First-principles data

According to GGA-PBEsol, a (100)-oriented Ge2Si6VW3 surface in #12 (7.9 Å thick) has an electronic DOS in a window of about ±0.2 eV centered on the Fermi energy of 0.635 states/eV per atom.
At the RPBE level, AsCuSiZr in #129 shows an electronic DOS in a window of about ±0.2 eV centered on the Fermi energy of 0.184 states/eV per atom.
At the vdW-DF level, a (001)-oriented PdSi surface in #59 (10.0 Å thick) shows an electronic DOS in a window of about ±0.2 eV centered on the Fermi energy of 0.202 states/eV per atom.
At the GGA-PBE level, a (11-20)-oriented WC-type AsTa surface (11.8 Å thick) shows an electronic DOS in a window of about ±0.2 eV centered on the Fermi energy of 0.379 states/eV per atom.
According to optB88-vdW, a (10-10)-oriented N3NbTa2 surface in #189 (18.0 Å thick) has an electronic DOS in a window of about ±0.2 eV centered on the Fermi energy of 0.317 states/eV per atom.
According to GGA-PBEsol, PtPb4 in P4/nbm has an electronic DOS in a window of about ±0.2 eV centered on the Fermi energy of 0.502 states/eV per atom.
At the r²SCAN level, a (110)-oriented B2 MnNi surface (8.3 Å thick) shows an electronic DOS in a window of about ±0.2 eV centered on the Fermi energy of 0.552 states/eV per atom, a spin polarization near EF of -47.68 % and a maximum local spin moment of 3.967 Bohr magnetons.
According to WC, a (0001) film of Fe3Ni2 (about 8 Å thick ({111} on the underlying cubic axes)) has an electronic DOS in a window of about ±0.2 eV centered on the Fermi energy of 1.350 states/eV per atom, a spin polarization near EF of -66.90 % and a maximum local spin moment of 3.033 Bohr magnetons.
According to PW91, a (110)-oriented CsCl-type RuSi surface (10.4 Å thick) has an electronic DOS in a window of about ±0.2 eV centered on the Fermi energy of 0.351 states/eV per atom.
According to AM05, AsIn5N4 in #44 has an electronic DOS in a window of about ±0.2 eV centered on the Fermi energy of 0.095 states/eV per atom.
At the GGA-PBEsol level, InBi in P4/nmm shows an electronic DOS in a window of about ±0.2 eV centered on the Fermi energy of 0.274 states/eV per atom.
At the optB86b-vdW level, a two-dimensional crystal of STaTe in #160 (1-layer) shows an electronic DOS in a window of about ±0.2 eV centered on the Fermi energy of 1.006 states/eV per atom.